Relaxed structures from a DFT study of an O vacancy near the interface of amorphous La2O3 on amorphous SiO2

They can include metastable forms and reference structures, such as a clean host or a free molecule. Learned potentials proposed many of the starting structures, and made any amorphous part.

A periodic cell (La36O123Si35, charge +1, net moment 1 μB), relaxed in HSE06:
194
Lattice="11 0 0 0 11 0 0 0 26.0342" pbc="T T T"
Si 1.3 3.747 0.013
La 4.904 10.491 0.003
O 1.006 7.899 0.114
O 5.546 8.139 0.194
La 1.284 0.637 0.447
O 7.356 10.765 0.523
O 2.727 3.501 0.768
O 9.912 0.344 0.879
La 8.692 3.014 0.865
O 0.102 3.149 0.895
La 10.236 6.541 0.992
O 3.003 10.132 1.078
La 2.932 7.463 1.453
O 6.09 3.52 1.567
O 8.901 4.931 2.309
O 1.069 6.231 2.393
O 5.366 10.819 2.371
O 9.365 8.108 2.467
La 7.219 9.181 2.565
O 1.249 0.688 2.838
La 6.573 5.557 2.829
O 4.207 5.984 2.896
O 8.515 2.057 2.951
La 2.743 4.225 3.243
La 10.062 0.089 3.376
La 6.236 1.819 3.425
La 3.228 10.699 3.442
O 2.785 8.446 3.513
O 3.718 2.296 4.101
O 6.381 7.657 4.071
La 0.127 7.453 4.293
La 9.549 3.923 4.372
O 7.915 10.285 4.423
O 6.857 4.238 4.532
O 0.988 3.997 4.756
O 10.327 1.699 5.048
La 4.053 7.279 5.044
O 10.9 9.571 4.992
La 1.586 1.81 5.512
O 3.629 5.056 5.588
O 9.8 5.915 5.637
O 6.438 1.686 5.662
O 2.881 10.781 5.905
O 1.744 7.416 6.099
La 7.504 8.529 6.142
La 5.382 3.652 6.298
La 8.502 0.99 6.398
La 1.533 5.207 6.849
O 5.316 8.227 6.891
La 1.241 9.589 6.999
O 1.656 2.795 7.582
O 8.795 3.065 7.57
O 7.4 10.361 7.596
La 4.887 10.449 7.844
O 10.55 0.231 7.884
La 8.827 5.618 7.917
O 8.788 7.914 7.991
O 6.304 4.954 8.062
O 5.098 2.012 8.303
O 10.969 5.183 8.613
O 2.814 9.754 8.632
O 2.961 5.33 8.846
La 10.67 2.581 9.006
La 4.856 6.799 9.126
La 7.096 2.91 9.303
La 9.275 9.844 9.263
La 3.224 2.861 9.362
O 5.263 9.108 9.787
O 8.922 1.392 10.091
O 8.469 4.606 10.162
La 1.217 5.886 10.493
O 0.168 8.818 10.604
O 1.163 3.558 10.653
O 2.573 1.134 10.826
La 2.624 9.726 10.879
O 3.177 7.208 11.103
O 6.079 6.587 11.176
O 4.161 3.742 11.493
O 8.443 9.848 11.486
O 6.52 2.34 11.584
La 6.328 8.878 11.758
La 8.004 5.349 12.178
La 8.563 1.167 12.285
Si 5.366 3.114 12.4
La 1.998 2.516 12.519
O 4.698 10.454 12.451
O 10.646 6.244 12.623
La 10.262 8.764 12.706
La 4.263 6.069 12.79
O 0.055 1.44 13.083
O 1.915 5.02 13.097
O 1.522 9.674 13.145
O 5.968 4.389 13.178
O 8.844 3.37 13.281
O 4.566 2.024 13.358
O 8.171 7.58 13.382
Si 4.677 0.421 13.713
Si 0.572 5.601 13.792
O 5.678 7.661 13.93
O 9.515 10.695 14.049
O 3.303 0.194 14.546
Si 10.62 0.768 14.504
O 6.064 0.265 14.578
Si 7.13 7.721 14.627
Si 2.039 10.164 14.577
Si 9.486 3.489 14.747
O 10.785 4.478 14.669
O 0.987 6.803 14.859
O 0.858 0.046 15.297
O 9.967 2.043 15.327
O 3.531 6.277 15.392
O 2.533 8.847 15.405
O 7.363 9.131 15.407
O 8.338 4.106 15.729
O 7.439 6.574 15.737
Si 2.247 7.301 15.733
Si 6.702 10.512 15.878
O 5.696 4.713 16.175
Si 7.279 5.123 16.402
O 7.795 0.459 16.608
Si 4.268 5.343 16.566
O 3.166 4.208 16.921
O 5.495 10.224 16.912
O 2.098 7.221 17.344
O 0.987 2.821 17.721
O 4.512 6.347 17.807
Si 8.282 1.151 17.98
O 7.627 5.15 18
O 9.889 1.311 18.11
Si 2.413 3.448 18.135
O 7.582 2.592 18.209
Si 3.362 7.349 18.367
Si 5.184 9.816 18.433
O 3.912 8.842 18.461
O 3.421 2.287 18.611
Si 10.77 2.509 18.751
O 9.795 3.8 18.924
Si 8.176 3.929 18.913
O 6.488 9.084 19.097
O 7.823 0.286 19.245
O 4.817 0.141 19.279
O 2.015 4.465 19.337
Si 3.746 1.221 19.774
O 2.952 6.841 19.815
Si 7.595 9.89 19.967
O 2.401 0.454 20.236
O 0.379 2.12 20.215
O 9.033 9.177 20.181
O 7.678 4.055 20.451
Si 2.54 5.445 20.493
O 4.366 2.068 21.014
Si 1.093 0.936 21.067
O 3.81 4.709 21.148
O 0.328 8.176 21.065
O 0.011 10.758 21.184
Si 10.237 9.351 21.265
O 6.906 10.217 21.383
O 1.484 5.889 21.643
Si 4.386 3.415 21.89
Si 7.453 3.798 22.019
Si 1.352 7.454 22.086
O 2.856 8.108 22.087
O 5.869 3.772 22.368
O 1.669 1.425 22.508
O 8.041 2.373 22.545
O 9.541 9.265 22.709
Si 6.308 10.142 22.84
O 8.071 4.988 22.903
O 4.747 9.739 22.935
O 3.539 3.174 23.262
Si 3.869 8.416 23.285
O 6.369 0.574 23.594
O 0.827 7.685 23.59
O 4.919 7.258 23.68
O 7.139 9.076 23.722
Si 2.472 2.026 23.782
Si 7.556 1.66 23.927
Si 8.703 8.689 23.931
O 8.851 7.113 24.111
Si 8.175 5.665 24.363
O 8.802 0.863 24.606
O 3.018 8.707 24.64
O 1.332 2.788 24.679
O 3.316 1.146 24.84
Si 1.333 8.695 24.796
O 0.851 10.193 24.761
O 6.974 2.69 24.998
O 6.682 5.901 25.038
Si 5.367 6.884 25.217
O 9.175 9.306 25.342
O 9.072 4.94 25.449
La 4.91 3.685 25.71
O 4.268 5.899 25.857
Si 8.808 10.805 25.88

A periodic cell (La36O123Si35), relaxed in HSE06:
194
Lattice="11 0 0 0 11 0 0 0 26.0342" pbc="T T T"
Si 1.274 3.927 0.022
La 4.913 10.514 0.014
O 1.011 8.007 0.162
O 5.546 8.148 0.222
La 1.331 0.837 0.485
O 7.406 10.733 0.529
La 8.77 2.984 0.837
O 2.702 3.345 0.827
O 9.953 0.349 0.889
O 0.106 3.097 0.893
La 10.353 6.446 0.925
O 3.033 10.239 1.096
La 2.944 7.444 1.441
O 6.028 3.495 1.605
O 8.925 4.909 2.295
O 5.416 10.818 2.38
O 1.095 6.268 2.462
O 9.392 8.073 2.47
La 7.27 9.148 2.551
La 6.577 5.527 2.786
O 1.29 0.767 2.941
O 4.204 5.952 2.908
O 8.537 2.041 2.952
La 2.734 4.189 3.193
La 10.102 0.09 3.362
La 6.259 1.819 3.396
La 3.276 10.703 3.436
O 2.883 8.467 3.476
O 6.4 7.631 4.064
O 3.764 2.333 4.171
La 9.551 3.899 4.344
La 0.053 7.443 4.259
O 7.962 10.238 4.444
O 6.864 4.226 4.517
O 0.986 3.975 4.742
La 4.055 7.251 5.019
O 10.957 9.584 4.963
O 10.325 1.687 5.064
La 1.598 1.798 5.479
O 3.617 5.055 5.626
O 9.789 5.89 5.647
O 6.444 1.658 5.655
O 2.932 10.768 5.935
O 1.734 7.408 6.071
La 7.483 8.505 6.132
La 5.355 3.616 6.245
La 8.495 0.959 6.374
La 1.509 5.205 6.809
O 5.304 8.2 6.899
La 1.252 9.569 6.96
O 1.646 2.788 7.576
O 8.785 3.044 7.576
O 7.386 10.342 7.598
La 4.861 10.446 7.811
O 10.542 0.2 7.89
La 8.812 5.597 7.894
O 8.778 7.893 7.986
O 6.274 4.928 8.062
O 5.074 1.987 8.294
O 10.951 5.175 8.6
O 2.805 9.711 8.628
O 2.935 5.343 8.853
La 10.665 2.56 8.978
La 4.841 6.79 9.093
La 9.262 9.826 9.243
La 3.215 2.878 9.335
La 7.077 2.899 9.272
O 5.24 9.102 9.789
O 8.918 1.382 10.087
O 8.447 4.598 10.157
La 1.192 5.892 10.466
O 1.148 3.558 10.643
O 0.157 8.78 10.607
O 2.567 1.132 10.802
La 2.629 9.713 10.86
O 3.157 7.212 11.114
O 6.064 6.581 11.168
O 4.147 3.743 11.487
O 8.433 9.841 11.48
O 6.509 2.343 11.571
La 6.315 8.869 11.74
La 7.986 5.344 12.159
La 8.552 1.166 12.264
Si 5.355 3.115 12.389
La 1.988 2.511 12.49
O 4.699 10.452 12.457
O 10.638 6.241 12.624
La 10.252 8.758 12.695
La 4.245 6.066 12.776
O 0.037 1.453 13.077
O 1.903 5.007 13.114
O 1.51 9.692 13.134
O 5.955 4.387 13.174
O 8.823 3.371 13.283
O 4.559 2.024 13.351
O 8.162 7.576 13.384
Si 4.673 0.424 13.713
Si 0.56 5.598 13.794
O 5.666 7.656 13.927
O 9.504 10.699 14.045
O 3.297 0.199 14.545
Si 10.604 0.778 14.496
O 6.055 0.277 14.587
Si 7.117 7.72 14.623
Si 2.026 10.178 14.566
Si 9.464 3.493 14.747
O 10.758 4.489 14.678
O 0.975 6.804 14.862
O 0.848 0.061 15.288
O 9.951 2.048 15.327
O 3.521 6.296 15.398
O 2.513 8.859 15.396
O 7.345 9.132 15.408
O 8.315 4.107 15.733
O 7.426 6.58 15.743
Si 2.233 7.315 15.731
Si 6.694 10.517 15.882
O 5.676 4.728 16.189
Si 7.263 5.129 16.408
O 7.793 0.454 16.618
Si 4.253 5.371 16.579
O 3.144 4.25 16.948
O 5.485 10.239 16.917
O 2.087 7.251 17.345
O 0.978 2.85 17.736
O 4.502 6.383 17.813
Si 8.279 1.155 17.987
O 7.61 5.152 18.006
O 9.885 1.324 18.114
O 7.573 2.594 18.209
Si 2.397 3.485 18.163
Si 3.347 7.38 18.375
Si 5.179 9.84 18.442
O 3.901 8.872 18.473
O 3.417 2.325 18.62
Si 10.761 2.524 18.763
O 9.779 3.81 18.93
Si 8.159 3.931 18.922
O 6.486 9.102 19.094
O 4.819 0.174 19.279
O 7.824 0.296 19.257
O 1.989 4.495 19.369
Si 3.746 1.253 19.78
O 2.924 6.874 19.819
Si 7.605 9.891 19.97
O 2.4 0.479 20.223
O 0.372 2.139 20.222
O 9.051 9.184 20.16
O 7.664 4.048 20.458
Si 2.528 5.482 20.52
O 4.363 2.103 21.015
Si 1.1 0.957 21.074
O 3.821 4.749 21.13
O 0.344 8.191 21.081
O 0.019 10.773 21.164
Si 10.25 9.365 21.254
O 6.923 10.19 21.392
O 1.493 5.928 21.689
Si 4.372 3.453 21.896
Si 7.44 3.81 22.035
Si 1.358 7.496 22.138
O 2.872 8.124 22.122
O 5.857 3.796 22.373
O 1.683 1.441 22.502
O 8.027 2.391 22.572
O 9.537 9.292 22.688
O 8.066 5.016 22.889
Si 6.342 10.109 22.859
O 4.78 9.72 22.953
O 3.5 3.231 23.243
Si 3.878 8.423 23.331
O 6.412 0.539 23.605
O 0.831 7.799 23.626
O 4.899 7.243 23.729
O 7.171 9.028 23.723
Si 2.459 2.063 23.796
Si 8.747 8.681 23.927
Si 7.553 1.665 23.956
O 8.938 7.107 24.096
Si 8.208 5.68 24.355
O 8.822 0.901 24.636
O 1.335 2.777 24.712
O 3.036 8.755 24.679
O 3.389 1.203 24.809
Si 1.345 8.808 24.846
O 0.908 10.314 24.794
O 6.932 2.668 25.024
O 6.747 5.972 25.047
Si 5.399 6.881 25.254
O 9.234 9.325 25.314
O 9.085 4.91 25.421
La 4.809 3.612 25.754
O 4.341 5.87 25.921
Si 8.857 10.808 25.885

A periodic cell (La36O124Si35), relaxed in r2SCAN:
195
Lattice="11 0 0 0 11 0 0 0 26.0342" pbc="T T T"
O 5.489 8.102 0.125
Si 1.419 3.724 0.226
O 0.988 8.172 0.154
La 1.168 0.573 0.423
O 1.309 5.298 0.418
O 7.271 10.55 0.481
O 9.799 0.283 0.87
O 0.177 2.893 0.865
La 8.798 3.034 0.883
O 2.801 3.182 0.966
La 10.385 6.659 1.005
O 2.958 10.15 0.978
La 3.025 7.472 1.348
O 6.301 3.554 1.575
O 5.26 0.244 2.063
O 9.114 4.963 2.449
O 9.309 8.261 2.557
La 6.649 9.17 2.557
O 1.059 0.332 2.836
O 4.288 5.931 2.847
O 1.253 6.785 2.754
La 6.69 5.565 2.858
O 8.579 2.04 2.962
O 4.194 8.751 3.136
La 2.681 4.367 3.256
La 3.267 10.873 3.289
La 9.836 10.861 3.317
La 6.328 1.81 3.459
O 3.614 2.366 4.186
O 7.492 10.461 4.192
O 6.526 7.489 4.27
La 10.69 7.378 4.376
La 9.471 3.808 4.49
O 6.83 4.132 4.518
O 0.87 4.072 4.784
O 10.354 1.551 5.025
La 4.113 7.379 4.991
O 10.032 9.392 5.439
La 1.562 1.828 5.494
O 3.598 5.129 5.561
O 9.445 5.922 5.72
O 2.72 10.684 5.713
O 6.426 1.665 5.786
O 1.639 7.516 5.93
La 7.668 8.488 6.101
La 5.294 3.607 6.258
La 8.555 0.886 6.383
La 1.537 5.292 6.829
O 5.316 8.178 6.925
La 1.149 9.599 6.961
O 8.839 3.008 7.514
O 1.654 2.863 7.568
O 7.418 10.362 7.671
La 4.923 10.422 7.795
O 10.584 0.273 7.949
La 8.726 5.566 7.991
O 6.229 4.819 8.124
O 8.574 7.835 8.195
O 5.012 1.905 8.322
O 10.961 5.277 8.597
O 2.766 9.747 8.556
O 2.954 5.412 8.811
La 10.658 2.589 9.025
La 4.888 6.798 9.055
La 7.069 2.746 9.23
La 3.217 2.925 9.349
La 9.274 9.809 9.281
O 5.192 9.157 9.805
O 8.911 1.316 10.101
O 8.515 4.413 10.169
La 1.18 5.999 10.467
O 0.188 8.636 10.608
O 1.159 3.61 10.659
O 2.569 1.16 10.812
La 2.711 9.738 10.825
O 6.136 6.579 11.141
O 3.211 7.242 11.106
O 4.168 3.765 11.499
O 8.485 9.818 11.513
O 6.513 2.325 11.561
La 6.349 8.857 11.737
La 8.034 5.307 12.134
La 8.552 1.146 12.301
Si 5.379 3.121 12.388
O 4.731 10.474 12.429
La 1.99 2.535 12.51
O 10.643 6.205 12.635
La 10.298 8.728 12.728
La 4.272 6.068 12.764
O 0.045 1.417 13.074
O 1.95 5.03 13.116
O 1.573 9.688 13.109
O 6.002 4.385 13.174
O 8.863 3.354 13.301
O 4.581 2.038 13.359
O 8.195 7.56 13.39
Si 4.711 0.434 13.698
Si 0.594 5.587 13.798
O 5.69 7.671 13.926
O 9.523 10.67 14.088
Si 10.635 0.751 14.509
O 3.352 0.189 14.553
O 6.112 0.277 14.551
Si 7.145 7.716 14.624
Si 2.082 10.165 14.55
O 10.83 4.452 14.685
Si 9.515 3.478 14.763
O 0.995 6.813 14.851
O 0.896 0.038 15.28
O 9.998 2.03 15.346
O 3.555 6.268 15.376
O 2.572 8.842 15.378
O 7.377 9.127 15.412
O 8.377 4.113 15.748
O 7.444 6.579 15.749
Si 2.274 7.299 15.713
Si 6.731 10.521 15.863
O 5.724 4.694 16.167
Si 7.301 5.124 16.409
Si 4.295 5.332 16.548
O 7.832 0.463 16.591
O 3.195 4.194 16.9
O 5.512 10.266 16.899
O 2.125 7.223 17.326
O 1.041 2.781 17.687
O 4.54 6.338 17.792
Si 8.305 1.166 17.964
O 7.641 5.168 18.012
O 9.915 1.299 18.105
Si 2.445 3.445 18.126
O 7.618 2.617 18.17
Si 3.391 7.347 18.351
O 3.949 8.84 18.434
Si 5.211 9.832 18.42
O 3.465 2.309 18.64
Si 10.808 2.51 18.712
O 9.852 3.822 18.826
Si 8.231 3.939 18.895
O 6.53 9.107 19.069
O 7.807 0.337 19.239
O 4.824 0.137 19.29
O 2.011 4.484 19.298
Si 3.797 1.25 19.815
O 2.969 6.846 19.797
Si 7.622 9.928 19.956
O 0.395 2.161 20.191
O 9.082 9.257 20.156
O 2.447 0.524 20.328
O 7.814 4.018 20.457
Si 2.54 5.45 20.474
O 4.479 2.095 21.019
Si 1.112 1.026 21.112
O 3.815 4.707 21.111
O 0.327 8.207 21.074
O 0.058 10.816 21.216
Si 10.268 9.414 21.271
O 6.921 10.225 21.372
O 1.461 5.888 21.608
Si 4.465 3.46 21.883
Si 7.537 3.744 22.023
Si 1.328 7.445 22.094
O 2.836 8.085 22.066
O 5.949 3.872 22.303
O 1.617 1.636 22.531
O 8.009 2.263 22.518
O 9.539 9.326 22.695
Si 6.308 10.104 22.823
O 4.75 9.68 22.884
O 8.238 4.833 22.965
O 3.658 3.219 23.265
Si 3.865 8.367 23.258
O 6.305 0.536 23.591
O 4.891 7.186 23.634
O 0.82 7.666 23.61
O 7.149 9.036 23.692
Si 2.478 2.194 23.802
Si 7.534 1.586 23.929
O 8.9 7.073 23.925
Si 8.723 8.653 23.886
Si 8.252 5.654 24.359
O 0.869 10.268 24.543
O 8.737 0.71 24.578
O 3.019 8.697 24.609
O 1.489 3.116 24.703
Si 1.325 8.774 24.743
O 3.26 1.195 24.796
O 7.002 2.639 25.002
O 6.743 5.916 24.96
Si 5.389 6.822 25.166
O 9.201 9.194 25.329
O 9.12 5.042 25.543
O 4.327 5.806 25.831
La 4.915 3.57 25.858
La 4.809 10.56 25.867
Si 8.727 10.671 25.881

A periodic cell (La72O247Si70, charge +2), relaxed in HSE06:
389
Lattice="11 11 0 -11 11 0 0 0 26.0342" pbc="T T T"
O 1.044 7.957 0.06
Si 1.393 14.802 0.094
O 5.42 8.15 0.248
O -5.404 8.239 0.187
O 6.935 10.69 0.195
O 4.811 16.745 0.168
O 0.888 19.156 0.163
La -10.521 10.653 0.312
O -3.68 10.673 0.458
Si 1.877 2.245 0.577
La 1.185 11.792 0.552
O 0.068 14.204 0.809
La -2.053 3.081 0.934
O 2.922 3.419 0.922
O -1.152 11.336 0.917
O -8.444 11.766 0.908
La -2.376 13.883 0.876
O 2.71 14.238 0.922
La -0.717 17.256 0.947
La -0.834 6.826 1.008
O 9.299 11.36 1.025
O 2.787 10.18 1.166
O 0.423 2.331 1.267
La 2.855 17.967 1.37
La 2.918 7.59 1.513
O -4.867 14.676 1.49
O 6.236 14.336 1.554
O -5.834 10.953 2.147
O -2.007 5.028 2.317
La 7.024 9.148 2.337
O 5.222 10.85 2.304
O -2.051 15.739 2.336
O -2.023 18.731 2.337
O 1.012 6.413 2.409
O -1.713 8.387 2.453
O 0.727 21.168 2.532
La -4.107 9.205 2.576
O 0.952 17.319 2.629
La -4.555 5.453 2.702
La -4.291 16.648 2.774
O 4.213 6.003 2.889
O -2.782 12.905 2.919
O 4.062 16.7 2.941
O -7.547 8.535 2.997
O 1.126 11.79 2.981
O 8.649 13.256 3.044
La 2.558 4.418 3.21
La -8.101 10.747 3.173
La -5.069 12.983 3.235
La -1.07 10.862 3.38
La 6.35 12.682 3.444
La 3.156 10.832 3.545
La 9.898 11.174 3.497
La 2.655 14.893 3.453
O 3.013 8.547 3.582
O -7.757 13.262 3.862
O -4.691 7.526 4.003
O 7.681 10.509 4.013
O 6.389 7.699 4.058
O 4.032 13.259 4.165
La -0.267 18.498 4.223
La 0.014 7.376 4.404
La -1.582 14.799 4.41
La -1.629 4.041 4.48
O -4.191 4.256 4.479
O -3.222 10.115 4.521
O -4.158 15.272 4.501
O 0.803 4.34 4.838
La -7.042 7.255 4.875
O 0.831 14.715 4.929
La 4.171 7.275 5.025
O -0.028 9.52 5.016
O -0.532 1.766 5.074
O -1.051 12.531 5.052
O -0.979 20.483 5.329
O -8.73 10.809 5.472
O -4.971 12.66 5.477
La 1.657 2.033 5.607
O 3.632 4.949 5.607
O 3.499 16.011 5.586
O -1.306 16.877 5.591
O -1.692 6.245 5.653
O 6.643 12.77 5.739
O 1.59 18.503 5.822
La 1.043 12.524 5.908
La 7.631 8.72 5.974
O 1.741 7.353 6.061
La -3.483 8.32 6.079
O 2.802 10.814 6.061
La -2.944 11.989 6.248
La 5.331 14.588 6.202
La -5.539 14.768 6.337
La 8.68 12.093 6.506
La 1.422 16.233 6.746
O -5.752 8.162 6.841
O 5.381 8.319 6.826
La 1.021 20.612 6.922
La 1.652 5.249 6.985
La 1.357 9.417 7.102
O -2.446 14.094 7.447
O -2.092 3.166 7.597
O -3.654 10.32 7.597
O 7.443 10.457 7.552
O 1.659 2.858 7.748
O 1.466 13.901 7.693
O -0.216 11.265 7.779
La -6.072 10.341 7.864
La 4.973 10.44 7.86
La -2.277 16.695 7.858
O -2.297 18.952 7.936
O 10.516 11.254 7.983
O -4.724 4.941 8.085
La -2.175 5.698 8.051
O -2.246 7.966 8.123
O -4.716 16.057 8.133
O -5.866 13.038 8.271
O 5.034 13.038 8.286
O -8.291 9.904 8.469
O -0.108 16.297 8.558
O 0.015 5.314 8.69
O 3.014 9.369 8.692
O 2.892 16.412 8.781
O 3.027 5.381 8.932
La -6.175 6.72 9.046
La -0.334 2.671 9.149
La -0.464 13.837 9.091
La 4.893 6.956 9.159
La 9.142 9.833 9.248
La -1.672 9.981 9.173
La 3.151 13.93 9.31
La 7.048 13.917 9.256
La -3.936 13.951 9.317
La -7.718 13.861 9.428
O -5.898 9.12 9.771
O 5.614 9.162 9.758
O -2.106 12.408 10.052
O 8.856 12.405 10.079
O -2.421 15.551 10.141
O -2.509 4.558 10.203
La 1.152 17.049 10.432
La 1.31 5.923 10.571
O 0.228 8.95 10.573
O 0.203 19.634 10.575
O 1.215 3.595 10.72
O 1.095 14.654 10.656
La -8.351 9.733 10.769
O 2.522 12.17 10.765
La 2.549 9.772 10.908
O -8.373 12.15 10.875
O -4.923 6.577 11.125
O 3.157 18.234 11.069
O 6.143 6.621 11.218
O 3.261 7.302 11.178
O -2.554 9.872 11.414
O 8.49 9.845 11.511
O 6.488 13.354 11.546
O 4.128 14.756 11.458
O -4.469 13.37 11.598
O -6.822 14.774 11.555
La -4.651 8.857 11.691
La 6.365 8.903 11.838
La -3.032 5.346 12.184
La -2.947 16.367 12.163
La -2.454 12.171 12.27
La 8.536 12.179 12.271
O -6.173 10.502 12.409
O 4.653 10.456 12.437
Si -5.601 14.149 12.44
Si 5.33 14.119 12.364
La 1.959 13.566 12.476
La 2.042 2.53 12.576
O -0.308 6.313 12.638
O -0.362 17.23 12.614
La -0.76 8.802 12.661
La 4.234 17.084 12.748
La -0.701 19.756 12.693
La 4.317 6.105 12.84
O 0.055 1.457 13.005
O 1.94 5.061 13.128
O -9.422 9.688 13.057
O 0.05 12.437 13.08
O 1.929 16.035 13.105
O 1.496 9.653 13.168
O -4.975 15.423 13.197
O 5.932 15.392 13.15
O -2.161 3.375 13.257
O -2.84 7.621 13.342
O 4.536 13.027 13.327
O -2.165 14.376 13.292
O -6.383 13.051 13.397
O -2.786 18.576 13.428
Si -6.243 11.437 13.693
Si 4.64 11.426 13.699
Si 0.59 5.641 13.814
Si 0.574 16.598 13.782
O -5.323 7.676 13.875
O 5.724 7.658 14.004
O -1.51 10.704 14.032
O 9.547 10.7 14.016
Si -0.348 0.782 14.437
Si -8.912 10.167 14.496
O -7.631 11.171 14.489
O 3.27 11.204 14.54
Si -0.398 11.77 14.501
O -0.226 4.502 14.642
Si -3.88 7.731 14.595
Si 2.016 10.161 14.595
O 6.027 11.247 14.561
O -4.865 11.295 14.579
Si -1.506 3.491 14.719
Si 7.184 7.733 14.683
O -0.202 15.465 14.656
Si -1.516 14.494 14.756
O 0.975 17.816 14.836
O 0.991 6.801 14.924
O -10.082 11.076 15.201
O -0.987 2.051 15.273
O -8.455 8.845 15.336
O 0.826 11.037 15.305
O -1.051 13.039 15.329
O 3.546 6.29 15.42
O 2.531 8.858 15.43
O -3.664 9.113 15.429
O 7.409 9.174 15.414
O 3.53 17.278 15.369
O -2.667 4.07 15.708
O -3.558 6.542 15.659
Si 2.248 18.31 15.697
Si 2.261 7.311 15.774
O -2.634 15.133 15.757
O -3.502 17.613 15.819
Si -4.296 10.513 15.895
Si 6.7 10.537 15.873
O -5.271 15.747 16.177
O 5.695 15.708 16.153
Si -3.719 5.108 16.366
Si -3.69 16.146 16.446
Si 4.25 16.311 16.528
Si 4.305 5.371 16.592
O 7.757 11.552 16.566
O -3.21 11.404 16.705
O 3.163 15.14 16.814
O 5.524 10.21 16.93
O -5.569 10.265 16.863
O 3.219 4.235 16.98
O 2.09 18.253 17.306
O 2.136 7.236 17.387
O 1.042 2.825 17.716
O 0.947 13.832 17.689
O 4.571 6.391 17.813
O 4.456 17.28 17.804
O -1.084 1.346 18.003
O -3.351 5.138 17.956
Si 8.311 12.158 17.957
Si 2.423 14.385 18.043
Si -2.739 12.141 18.062
O -3.382 16.14 18.052
Si 2.444 3.47 18.179
O -1.13 12.312 18.168
O -3.442 13.586 18.245
O 7.604 13.573 18.319
Si 3.344 18.338 18.343
Si 3.41 7.363 18.399
O -7.055 8.81 18.44
Si -5.817 9.825 18.389
O 3.939 8.862 18.505
Si 5.231 9.81 18.459
O 3.407 13.193 18.499
Si -0.202 2.504 18.71
O -7.553 13.311 18.675
Si -0.238 13.527 18.765
O -1.159 3.81 18.878
Si -2.776 3.956 18.909
O -4.454 9.113 18.949
O -1.237 14.794 18.986
Si -2.86 14.915 18.976
O 6.524 9.053 19.114
O 7.972 11.173 19.163
O 2.125 15.419 19.247
O -6.188 11.125 19.278
O 4.88 11.146 19.296
O 1.993 4.484 19.367
O -3.197 11.33 19.371
Si 3.792 12.235 19.74
O 3.025 6.822 19.84
Si -7.258 12.199 19.806
O 2.89 17.852 19.788
Si -3.41 9.856 19.944
Si 7.682 9.827 19.952
O -1.94 9.204 20.148
O 0.352 2.052 20.174
O -8.609 11.414 20.216
O 0.442 13.173 20.201
O -1.919 20.046 20.22
O 2.465 11.492 20.286
O -3.213 4.21 20.448
Si 2.588 16.4 20.416
Si 2.542 5.454 20.527
O -3.392 15.017 20.512
O 4.433 13.156 20.909
O 0.363 8.234 21.004
Si -9.932 11.873 21.042
O 0.047 10.818 21.135
Si 1.138 11.994 21.073
O -6.672 13.018 21.083
O 3.9 15.768 21.089
O 0.002 21.674 21.143
O 3.772 4.667 21.189
Si -0.723 9.411 21.212
O 0.424 19.091 21.173
O -4.201 9.955 21.339
O 7.007 10.254 21.348
Si -0.705 20.242 21.299
O 1.463 16.703 21.541
O 1.508 5.974 21.666
Si 4.467 14.469 21.836
Si -3.461 3.918 22.008
O 2.891 8.222 22.021
Si -6.711 14.367 21.967
Si 1.392 7.556 22.052
Si -3.649 14.787 22.087
Si 1.386 18.212 22.129
O 5.952 14.825 22.304
O 2.931 18.774 22.251
O -9.406 12.382 22.485
O 1.658 12.506 22.526
O 8.159 13.498 22.508
O -5.229 14.741 22.469
O -3.062 13.365 22.627
O -1.395 9.357 22.673
O -1.406 20.126 22.742
O 4.785 9.859 22.849
Si 6.35 10.263 22.783
Si -4.636 9.847 22.851
O -3.056 16.024 22.938
O -2.879 5.081 22.952
O -6.173 9.405 23.104
Si 3.887 8.561 23.221
O 3.619 14.201 23.197
O -7.627 14.152 23.295
Si -7.038 8.071 23.444
O 6.391 11.74 23.437
O 0.883 7.872 23.54
O -3.723 8.773 23.632
O -4.515 11.284 23.582
O 4.904 7.395 23.669
O 7.153 9.197 23.701
O 0.852 18.245 23.655
Si -8.454 12.761 23.751
Si 2.486 13.144 23.768
O -5.981 6.929 23.86
Si -2.126 8.624 23.882
Si 7.57 12.801 23.853
Si 8.672 8.71 23.96
Si -3.513 12.532 23.952
O -1.732 7.085 24.055
O -7.291 11.848 24.338
O -2.279 18.145 24.287
O 1.047 20.878 24.259
Si -2.533 5.707 24.396
Si -2.979 16.681 24.414
O 3.038 8.912 24.574
O -2.195 11.869 24.649
O 8.741 11.921 24.581
O 1.434 13.99 24.669
Si 1.384 19.399 24.681
O -7.938 8.305 24.798
Si 1.35 8.841 24.788
O 0.837 10.327 24.825
O 3.314 12.242 24.829
O 7.036 13.83 24.942
O 1.556 2.179 24.978
O -4.491 16.913 25.046
O -4.255 13.421 25.052
O -3.858 6.194 25.24
Si 5.223 6.949 25.214
O -1.777 9.282 25.316
O 9.152 9.466 25.326
O -1.625 4.919 25.436
Si -5.342 6.859 25.383
O -2.148 15.866 25.48
La -6.143 14.809 25.653
O 4.066 5.995 25.774
Si 8.431 10.872 25.803
La 4.926 14.464 25.824
La -6.051 10.657 25.875
Si -2.201 10.756 25.88
La 4.611 10.525 25.988
O 1.425 16.385 26.018
